Simulation summary

Al(N3)Cl2 (C2/m) by r2SCAN+rVV10 => static dielectric constant κ 6.3
2H-tungsten(IV) sulfide (P6_3/mmc) by r2SCAN+rVV10 => static dielectric constant κ 10.7
CsKNb2O6 (R3m) by DFT (r2SCAN) => static dielectric constant κ 16.6
Ga2I3 (R-3) by r2SCAN+rVV10 => static dielectric constant κ 11.1